formula, symmetry, case, theory, theoretical band gap [eV], lab value
NbBr5, P-1, on the r2SCAN+rVV10 structure, LC-ωPBE, 7.22, NbBr5 (phase not stated): band gap = 2.0 eV